beta-Ga2O3 (C2/m), Fe on Ga's site next to Zn on Ga's site, charge +1, spin 3/2, on the Ga site with 4 O at a mean 1.84 Å and the Ga site with 6 O at a mean 2.00 Å, about C1 symmetry, nucleus: Ga with 6 O at 1.91 to 2.11 Å, 3.09 Å from the atom with the most spin / PBEsol on HSE06 geometries (remark: the ground state is unsure; the isotropic part lacks core polarization) / gallium-69 contact hyperfine constant 7.62 MHz / Ga-69 dipolar hyperfine constant A_dip (A∥ = A_iso + 2A_dip) 1.10 MHz
RhSi (Pnma), interstitial Br, most stable site, Br taken from Br2 gas / RPBE on rescaled r2SCAN geometries (remark: not checked against measurements; the lowest interstitial has a host atom off its site, which may take a high barrier to reach; the small cell strains the interstitial, raising its energy) / solution energy without ZPE correction 5.74 eV / energy of solution corrected for zero-point vibrations using r2SCAN frequencies 5.76 eV